Calculated properties

[HSE06-D3(BJ)//r2SCAN+rVV10] amorphous SiO2 surface with an OH density of 4.1 nm⁻², reaction Mo(cht)(CO)3 → Mo(cht)(CO)2* + CO (Mo(cht)(CO)3 = tricarbonyl(cycloheptatriene)molybdenum) at a full inhibitor layer of (dimethylamino)trimethylsilane (bound by SiMe3(NMe2) + H* → SiC3H9* + C2H7N; 2.8 per nm²), less one molecule per cell,, A = 1.45 nm² per cell (remark: not checked against measurements; from a constrained structure, not a true saddle; one patch of a glass that a learned potential made; the slab has a lower form): transition-state energy referenced to the reactants at infinite separation = 1.24 eV, E_a from the adsorbed state = 2.07 eV, ΔE‡ shift of the TS level by the inhibitor (inhibited − uninhibited, best site on each) = 0.67 eV